Simulation summary

Task: estimate the r2SCAN+rVV10 result for WCl$_{5}$ adsorbed on the α-quartz SiO$_{2}$ (0001) surface (9.7 geminal silanols nm⁻²) (0.70 intact molecules per nm²).
Answer: d$_{min}$(W_ads-O_surf) 2.25 Å, d$_{min}$(H···Cl) for O-H···Cl hydrogen bonds donated by the surface 2.16 Å and largest change in W-Cl bond length on adsorption 0.070 Å

Q: What does vdW-DF2 give for W(NtBu)2(NMe2)2 adsorbed on Ru(0001), with a quarter layer of O in hcp hollows (2×2) (0.57 intact molecules per nm²)?
A: The d$_{min}$(W_ads-O_surf) is 2.30 Å.